Simulation summary

1. amorphous SiCN:H with a hydrogen content of 39 at.% (simulation cell Si$_{36}$N$_{22}$C$_{28}$H$_{54}$), reaction Si-C + H2 → Si-H + H-C of one molecule with one Si-C bond, one representative site: d(Si–C) = 1.92 Å, attacked Si neighbors 2 N + 2 C, leaving C neighbors 4 Si, ∠Si–C–Si = 98°, 106°, 108° from this bond: r2SCAN on r2SCAN+rVV10 geometries (remark: not checked against measurements; the glass is a bond-switching model) ΔE(free molecule + empty glass → pre-reaction complex) -0.03 eV
2. porous OSG (SiCOH) with CH3/Si = 2/3 (Si$_{27}$C$_{18}$O$_{45}$H$_{54}$ cell), reaction Si-O + HBr → Si-Br + H-O of one molecule with one Si-O bond, attack at Si bearing 3 O and 1 C, leaving O attached to 2 Si with a bond angle of 151°, at one 1.63 Å bond selected for a low-energy product: r2SCAN on r2SCAN+rVV10 geometries (remark: not checked against measurements; the glass is a bond-switching model) ΔE(free molecule + empty glass → pre-reaction complex) -0.17 eV